DFT results

Crystal  Space group  Case  Theory  Remark  Result
AlGeSe  No. 186  -  r2SCAN+rVV10  the crystal is unstable  decomposition energy for Se(s) loss 1.73 eV per Se atom
(001) BaLaYHfO6 surface  No. 4  -  r2SCAN  -  γ_surf 1.06 J/m²
BaSrCu2S3  No. 5  -  r2SCAN  -  theoretical direct band gap 1.75 eV
AgAlTi2O6  No. 62  -  r2SCAN  -  ρ_calc 5.10 g/cm3; decomposition energy (negative if stable) 108 meV per atom; cohesive energy per atom 6.05 eV atom⁻¹
MgHfZn2  No. 139  -  PBEsol  -  theoretical band-gap energy 0.00 eV
double perovskite La2NiRuO6  -  -  r2SCANh  -  theoretical direct band gap 1.41 eV; ρ_calc 7.25 g/cm3; decomposition energy (negative if stable) -32 meV per atom
MoB  I41/amd  (110) surface  r2SCAN  -  work function Φ 4.73 eV
MoN2  No. 194  -  r2SCAN+rVV10  -  average volume per atom 9.4 A^3/atom
AlO(NO3)  No. 82  -  r2SCAN+rVV10  -  ρ_calc 2.65 g/cm3; decomposition energy (negative if stable) 33 meV per atom; cohesive energy per atom 4.82 eV atom⁻¹
LaAg3SnO5  P-1  -  r2SCAN+rVV10  -  average volume per atom 15.7 A^3/atom
FeSn2Sb  No. 142  double counting: fixed, bands: r2scan, kelvin: 600  r2SCAN+DMFT at 600 K with a fixed double counting, paramagnetic  -  charge gap of the paramagnetic DMFT solution 0.0 eV; maximum persistent local moment μ_loc (one Cartesian component, paramagnetic DMFT) 1.10 μ_B; highest DMFT-calculated instantaneous local moment along the quantization axis 2.02 μ_B
Sc2Pd4GaGe  P4/mmm  -  r2SCAN  -  average volume per atom 15.9 A^3/atom